Calculations on LaBiAl2O6 (P4/nbm) with AM05 (remark: doubtful: it includes the strain energy of another functional's geometry) yield an energy relative to the I-42m order of 3.292 meV/atom.